Simulation summary

An O atom (bonded to 1 In, 1 Ga and 2 Zn; 3.43 Å from the defect) at an O vacancy holding one H (charge +1; as H on metal; the missing O was bonded to 1 In and 3 Zn; nearest metals Zn at 1.9 Å, Zn at 1.9 Å, Zn at 2.3 Å, In at 2.4 Å and Ga at 3.6 Å) in a-InGaZnO<sub>4</sub> obtained at a quenching rate of 270 K ps⁻¹ was studied in LAK on r2SCAN geometries (remark: such values missed their lab check; a learned potential made the glass), where its quadrupole coupling C_Q of ¹⁷O equals -2.85 MHz.